First-principles data

r²SCAN gives cubic Ba<sub>2</sub>ZrPbO<sub>6</sub> (barium zirconium lead oxide) (space group Fm-3m) (ε<sub>biax</sub> = -0.75% in the (111) plane) an a of 8.463 Å, a mass density of 7.332 g cm⁻³, a mean distance to the closest neighbouring atom of 2.266 Å, a shortest Ba nearest-neighbour distance of 2.979 Å, a d<sub>max</sub> from Ba to its first coordination shell of 3.009 Å and a (111) out-of-plane strain of 0.576 %.